Ba2 O6 Sb1 Y1 in Fm-3m, cubic, on the lattice of Ba2ScSbO6
functional: DFT (PBEsol)
lowest optical phonon frequency at Γ (imaginary shown as negative): -88.47 1/cm

Ca1 Mg1 Rb2 Sb2 in P-4m2, tetragonal
functional: DFT (PBEsol)
lowest optical phonon frequency at Γ (imaginary shown as negative): 58.00 1/cm

K1 Mn1 Se2 in I-4m2, tetragonal
functional: PET-OMat-S (machine-learned potential)
lowest optical phonon frequency at Γ (imaginary shown as negative): 58.45 1/cm

In3 Ti4 in P6/mmm, hexagonal
functional: DFT (PBEsol)
lowest optical phonon frequency at Γ (imaginary shown as negative): 58.37 1/cm

C1 Ge2 Si5 in P3m1, trigonal, +0.75% shear strain between [11-20] and [1-100]
functional: MACE-MPA-0 (machine-learned potential)
lowest optical phonon frequency at Γ (imaginary shown as negative): 73.37 1/cm

SrNi2Al9 in P6/mmm
functional: DFT (PBEsol)
lowest optical phonon frequency at Γ (imaginary shown as negative): 56.56 1/cm

In7 N1 P6 in I-4m2, tetragonal
functional: DFT (PBEsol)
lowest optical phonon frequency at Γ (imaginary shown as negative): 40.49 1/cm

Co9 Ta2 Ti1 in P-3m1, trigonal
functional: EAM (force field)
lowest optical phonon frequency at Γ (imaginary shown as negative): 91.36 1/cm

ordered Ge0.625Sn0.375 in R3m, rhombohedral
functional: r2SCAN meta-GGA
lowest optical phonon frequency at Γ (imaginary shown as negative): 40.13 1/cm

BaCaPd2O6 in Amm2
functional: SevenNet-l3i5+D3(BJ) (machine-learned potential)
lowest optical phonon frequency at Γ (imaginary shown as negative): 98.56 1/cm

AgCuZnGeTe4 in I-4, -0.75% biaxial strain in the (001) plane
functional: MACE-MPA-0 (machine-learned potential)
lowest optical phonon frequency at Γ (imaginary shown as negative): 37.95 1/cm

Ti5Ir in Cmmm
functional: SevenNet-l3i5 (machine-learned potential)
lowest optical phonon frequency at Γ (imaginary shown as negative): 54.00 1/cm